Computed values

moncheite (platinum ditelluride); LDA; mean density of states in a window of roughly ±0.4 eV centred on EF: 0.402 states/eV per atom
tetragonal InY2Zn in P4/mmm, tetragonal, (110) slab, 12.7 Å film; r2SCAN+SOC; mean density of states in a window of roughly ±0.2 eV centred on EF: 0.900 states/eV per atom
monoclinic As2CsInMg in C2/m, monoclinic, V_Cs⁰ center, 30-atom cell, from the pure elements; r2SCAN; ΔEf: 2.7 eV
rhombohedral CoFe3Ni in R3m, rhombohedral, (11-20) slab, 6.1 Å film; PET-OMat-S (machine-learned potential) (remark: not the ground state); surface energy γ: 2.4 J/m2
trigonal CrMo2N6W2Zr in P312, trigonal; PBEsol; V/N: 10 Å^3/atom
Pd3AuSn6 in R-3m, (11-20) surface, 8.8 Å film; r2SCAN; average nearest-neighbor distance ⟨dNN⟩: 2.710 angstrom; film thickness (nucleus to nucleus): 6.985 angstrom; shortest interatomic contact: 2.615 angstrom
baddeleyite-type scandium oxide fluoride, (010) slab, 5.1 Å film; LDA (remark: doubtful: it includes the strain energy of another functional's geometry); surface energy γ: 2.2 J/m2
cubic CuMgScZn in F-43m, cubic, (110) slab, 9.0 Å film; r2SCAN; surface energy γ: 1.3 J/m2